When the reaction Mo(CO)(NO)* → Mo(CO)* + NO* on Mo(321) is calculated with harmonic transition-state theory on RPBE//rev-vdW-DF2, the base-10 logarithm of the forward reaction rate constant in s⁻¹ at 200 °C is 5.5, the base-10 logarithm of the forward reaction rate constant in s⁻¹ at 300 °C is 6.9, the base-10 logarithm of the forward reaction rate constant in s⁻¹ at 400 °C is 7.8 and the lg(k_rev/s⁻¹) at 300 °C, site-normalised, unit coverages is 11.4.
When the H-transfer step from adsorbed CCHCHCHCHC to the Ru(0001) surface, CCHCHCHCHC* → CCHCHCCHC* + H* is calculated with harmonic transition-state theory on RPBE//rev-vdW-DF2, the base-10 logarithm of the forward reaction rate constant in s⁻¹ at 200 °C is 8.0, the base-10 logarithm of the forward reaction rate constant in s⁻¹ at 300 °C is 8.9, the base-10 logarithm of the forward reaction rate constant in s⁻¹ at 400 °C is 9.6 and the lg(k_rev/s⁻¹) at 300 °C, site-normalised, unit coverages is 5.7.